DFT results

crystal & space group & case & functional & volumetric change [%] \\
\hline
TiPt2CoGe2 & P-6m2 & at 6 GPa & PBEsol & -2.961 \\